Crystal	Case	Method	Remark	Result
decomposition of adsorbed hexafluoroacetylacetonate to adsorbed CF$_3$C(O)CC(CF$_3$)O and adsorbed H on Rh(211)	hfac: hexafluoroacetylacetonate	rev-vdW-DF2	this method missed its lab check	barrier height from the adsorbed reactant to the transition state 0.95 eV
reaction Ru(acac)(CO)* → Ru(acac)* + CO* on Ru(10-11)	acac: acetylacetonate	RPBE//rev-vdW-DF2	-	barrier height from the adsorbed reactant to the transition state 0.43 eV
SiH$_3$SiH$_2$SiH$_2$* → SiH$_2$SiH$_2$* + SiH$_3$* on the Si-terminated (10-11) surface of hexagonal MoSi$_2$	-	optB88-vdW//rev-vdW-DF2	the same calculation in rev-vdW-DF2 missed its lab check; a bond is so stretched that an adsorbate may be little more than its pieces; only an estimate, as no saddle converged; further bonds break past the saddle	barrier height from the adsorbed reactant to the transition state 0.82 eV
*BBB → *B2 + *B over Ir(211)	-	r2SCAN+rVV10//rev-vdW-DF2	the same calculation in rev-vdW-DF2 missed its lab check; the saddle has no imaginary mode on a rigid slab; the surface itself rearranges; the barrier may be too low, as DFT didn't follow the whole path	barrier height from the adsorbed reactant to the transition state 0.25 eV
AlH(CH$_3$)Cl* → Al(CH$_3$)Cl* + H* on the Al-terminated Al$_3$Ta(110) surface	-	rev-vdW-DF2	this method missed its lab check; the top lies below the separated reactants or products	barrier height from the adsorbed reactant to the transition state 0.46 eV; transition-state energy referenced to the vapor-phase reactant -1.55 eV
*AlCl$_2$ → *AlCl + *Cl over Mo(110)	-	r2SCAN+rVV10//rev-vdW-DF2	the same calculation in rev-vdW-DF2 missed its lab check	barrier height from the adsorbed reactant to the transition state 0.04 eV
the reaction Ti(CH3NCH2)(N(CH3)2)* → Ti(N(CH3)2)* + CH3NCH2* on Si-terminated C54-TiSi2(111)	-	rev-vdW-DF2	this method missed its lab check	barrier height from the adsorbed reactant to the transition state 0.78 eV
the reaction CH3N(CH3)CHO* → CH3N(CH3)CO* + H* on Cu(111)	-	r2SCAN+rVV10//rev-vdW-DF2	the same calculation in rev-vdW-DF2 missed its lab check	barrier height from the adsorbed reactant to the transition state 0.99 eV; transition-state energy referenced to the vapor-phase reactant 0.11 eV
the reaction CHCHCCCHCH* → CHCHCCCH* + CH* on Si-terminated IrSi(011) (axes b < a < c)	-	r2SCAN+rVV10//rev-vdW-DF2	the same calculation in rev-vdW-DF2 missed its lab check	barrier height from the adsorbed reactant to the transition state 1.91 eV
dissociation of adsorbed SiH$_2$F into adsorbed SiH$_2$ and F on the Ni/Si-terminated NiSi(111) surface	-	optB88-vdW//rev-vdW-DF2	the same calculation in rev-vdW-DF2 missed its lab check	barrier height from the adsorbed reactant to the transition state 0.63 eV
surface reaction MoNF$_2$(ads) → MoNF(ads) + F(ads) on the Mo/N-terminated (001) plane of β-Mo$_2$N	-	optB88-vdW//rev-vdW-DF2	the same calculation in rev-vdW-DF2 missed its lab check	barrier height from the adsorbed reactant to the transition state 0.62 eV
the reaction CH3NHC* → CH2NHC* + H* on Ni(111)	-	r2SCAN+rVV10//rev-vdW-DF2	the same calculation in rev-vdW-DF2 missed its lab check	barrier height from the adsorbed reactant to the transition state 1.31 eV